crystal & space group & case & theory & remark & result \\
\hline
Cd2SSe & R3m, rhombohedral & -1.5% equibiaxial strain in (0001) & PET-OMat-S (machine-learned potential) & - & volume 27.5 Å3/atom \\
GaAl2P2Sb & Imm2, orthorhombic & - & PET-OMAD-S (machine-learned potential) & - & formation energy per atom -0.34 eV atom⁻¹ \\
CsKS & P42/mmc & - & PBEsol+D3(BJ) & - & volume 36.6 Å3/atom \\
Ir6Cu3MgZn2 & Cmm2, orthorhombic & - & r²SCAN & - & volume 13.7 Å3/atom \\
AuBiIn & F-43m, cubic & - & r²SCAN & - & D_calc 10.81 g cm⁻³; mean distance to the closest neighbouring atom 2.962 Å; a-axis length 6.841 Å; mean Bi-site bond distance (CN = 4) 2.962 Å \\
Ca2CdZn2Te5 & I-4m2 & - & r²SCAN & - & average electron effective mass 0.19 m_0 \\
IrCu7 & Fm-3m, cubic & - & MS2 & - & DOS near EF (about ±0.2 eV) 0.478 states/eV per atom \\
IrSiGe & Pmn21 & - & GGA-PBEsol & without LO-TO splitting & highest optical phonon frequency at Γ 447 cm^-1 \\